At the r2SCAN level, CaPtIn6 (P4/mmm) shows an atomic volume of 25.3 Å^3/atom.